Simulation summary

1. a shorted capacitor of polar (Pca21) Hf0.5Zr0.5O2 (001) on Ti-ended TiN(111) and under Pd(111), 8 cation planes thick, ordered alloy, rock-salt TiN and fcc Pd strained to fit the film, abrupt single-domain model, polarization counted from cubic fluorite, polarized away from the top interface: r2SCAN+rVV10 (remark: not checked against measurements; the top electrode is strained by up to 5.4%; the film became distorted at an interface) P⊥(mid-film)/P⊥(bulk) 67 %
2. a shorted capacitor of tetragonal (P4mm) KNbO3 (001) between Ru-ended RuAl(001) electrodes, 16 cation planes thick, ending in NbO2 below and KO above, CsCl-type RuAl strained to fit the film, abrupt single-domain model, polarized toward the top interface: r2SCAN+rVV10 (remark: not checked against measurements; the electrode is strained by up to 5.8%; carriers spilled into the film in r2SCAN+rVV10, so barriers and fields reflect a pinned band edge, not the interface) P⊥(mid-film)/P⊥(bulk) 71 %
3. wurtzite Al0.67Sc0.33N(0001) film sandwiched between two Pt(111) electrodes under short-circuit boundary conditions, 8 cation planes, ordered alloy with zigzag chains of the minority cation, fcc Pt strained to the film, abrupt single-domain model, all outermost cations at the top interface replaced by Ga, polarization pointing away from the top interface: r2SCAN+rVV10 (remark: not checked against measurements) P⊥(mid-film)/P⊥(bulk) 103 %
4. a shorted capacitor of polar (Pca21) Hf0.5Zr0.5O2 (001) between Mo(110) electrodes, 8 cation planes thick, ordered alloy, bcc Mo strained to fit the film, abrupt single-domain model, polarization counted from cubic fluorite, with Mo in place of all the outermost cations and 1 O added for each outermost cation at its top interface, polarized toward the top interface: r2SCAN+rVV10 (remark: not checked against measurements) P⊥(mid-film)/P⊥(bulk) 110 %